Calculated properties

Al replacing Si at a (101) twin boundary in NiSi (MnP-type), solute coverage 0.99 atoms/nm²; r2SCAN + Landauer transport (remark: this method missed its lab check on pure metals' clean boundaries; a lower structure may exist; may not be converged); solute contribution to the specific grain boundary resistance 0.2 fΩ m²; area-specific resistance 1.87 fΩ m²; mean electron reflection probability 53.9 %; specific Landauer conductance (per unit area) 0.2877 ×10¹⁵ S/m²
W at the grain boundary of a Σ5 (001) twist bicrystal of fcc Rh, substitutional solute on the Rh site, 1.38 atoms nm⁻²; PBEsol + Landauer transport (remark: the same calculation in r2SCAN missed its lab check on pure metals' clean boundaries; may not be converged); solute contribution to the specific grain boundary resistance 0.041 fΩ m²; area-specific resistance 0.462 fΩ m²; mean electron reflection probability 52.2 %; specific Landauer conductance (per unit area) 1.131 ×10¹⁵ S/m²